Computed values

crystal & symmetry & case & functional & remark & net spin magnetisation per cell [μB] & highest spin magnetic moment among all atomic sites [μB] \\
\hline
Hf3ZrS5Se3 & Cm, #8 & vanadium-for-Hf substitution (next to 4 S and 2 Se), 1 in 6 & PBE+D3(BJ) & - & 1.002 & 1.085 \\
Bi2Se3 & - & neutral Bi vacancy in a sheet, 35-atom cell & PBEsol+D3(BJ) & doubtful: the moment doesn't fit the electron count, so bands are partly filled on this k-mesh & 1.701 & 0.116 \\
Y3ScIn4Al4N12 & P3m1 & C substituting for N (site 4 of 6), 1 in 12 & PBEsol & doubtful & 0.458 & 0.155 \\
Y2TaNbO8 & C2, #5 & neutral Nb self-interstitial (Nb_{i}), 24-atom cell & mBJ & - & 1 & 0.366 \\
Ba2ZrTiO6 & Fm-3m, #225 & neutral Ti vacancy defect (VTi), 40-atom cell & PBEsol & doubtful: the moment doesn't fit the electron count, so bands are partly filled on this k-mesh & 3.336 & 0.406 \\
Bi2Sb2S3Te3 & Cm & neutral Sb vacancy (3-fold site), 30-atom cell & r²SCAN+D3(BJ) & - & 0.911 & 0.115 \\
Cd2HgTe3 & I-4m2, #119 & Bi-for-Te substitution (BiTe) (next to 4 Cd), 1 in 15 & WC & doubtful & 0.007 & 0.001 \\
InGa2AlO6 & R3, #146 & Cd-for-In substitution (CdIn), 1 in 4 & PBEsol & - & 0.999 & 0.101 \\
Na3PaF8 & I4/mmm, #139 & O-for-F substitution (OF), 12.5% O & PBEsol & - & 1 & 0.759 \\
In4Sb3As & P-43m & neutral As-on-In antisite, 32-atom cell & vdW-DF-cx & - & 0.001 & 0.000 \\
NaMgVO4 & Cmcm, #63 & neutral vanadium vacancy defect (Va_{V}), 28-atom cell & LDA+U & doubtful: the cell, or its vacuum, may be too small for this result & 0.998 & 0.483 \\
LiGaS2 & R3m, #160 & neutral Ga vacancy defect (VGa), 28-atom cell & PBE+D3 & doubtful: the moment doesn't fit the electron count, so bands are partly filled on this k-mesh & 1.234 & 1.066 \\
InGa2Al2Sb5 & Cm, #8 & neutral Sb-on-Ga antisite defect (SbGa) (site 1 of 2), 30-atom cell & HSE06 & - & 0.000 & 0.000 \\
Cd2STe & R3m, #160 & neutral Cd vacancy defect (VCd) (next to 1 S and 3 Te), 28-atom cell & r2SCAN & doubtful & 0.500 & 0.079 \\
In2Al3P4As & Cm, #8 & Hf-for-In substitution (HfIn), 1 in 6 & LDA & doubtful: the moment doesn't fit the electron count, so bands are partly filled on this k-mesh & 0.594 & 0.273 \\
Mg3Zn2O5 & R-3m, #166 & neutral Zn vacancy defect (VZn), 40-atom cell & PBEsol & - & 1.948 & 0.177 \\